Calculated properties

r2SCAN meta-GGA predicts that the (001) surface of Sc3S4 (space group C2/m) has a surface energy of 0.57 J m⁻².
r2SCAN meta-GGA predicts that N at an interstitial site in GaPt6Ti (space group P4/mmm) has a binding energy of an extra nitrogen atom to the host lattice of -2.26 eV, a partial atomic volume of a single added N atom of 10.5 Å^3 and a net spin moment change of the simulation cell after inserting one nitrogen atom of 0.00 μ_B.
r2SCAN meta-GGA predicts that the (101) surface of La2Ir3Ge5 (space group Ibam) has a surface energy of 1.15 J m⁻².
an optimally tuned hybrid (PBE-based, with a spin-orbit correction) predicts that wurtzite-stannite CdCu2GeS4 has an excess of the minimum direct energy gap over Eg as predicted by the optimally tuned hybrid of 0.00 eV.